DFT results

Compound	Space group	System	Method	Calculated Kane energy parameter of the lowest vertical band-to-band transition [eV]
hexagonal calcium zinc oxysulfide	P6₃mc	gap: HSE06, wavelength: 589, thickness: 500	r²SCAN	6.77
tetragonal Ga₂GeSe	I4̄2d	gap: HSE06, wavelength: 589, thickness: 500	r2SCAN+rVV10	15.72
orthorhombic V₂SrO₅	Pmmn	gap: HSE06, wavelength: 589, thickness: 500	r2SCAN+U	0.00
AgZn2InTe4	I-42m	gap: HSE06, wavelength: 589, thickness: 500	r2SCAN+rVV10	7.35
trigonal MgCa₂BaSi₂O₈	P3̄	gap: HSE06, wavelength: 193, thickness: 500	r²SCAN	2.62